PBEsol+DMFT gives the neutral copper vacancy in CaCu6O8 (Fm-3m) (30-atom cell) a largest lasting moment of a d shell in the paramagnet of 0.606 μB and a largest instantaneous moment of a d shell of 0.889 μB.
PET-OMat-S (machine-learned potential) predicts that Ru3Co2RhAl6 (Cmmm) has a transverse speed of sound in a polycrystal of 3.730 km/s and an elastic Debye temperature of 525.8 K.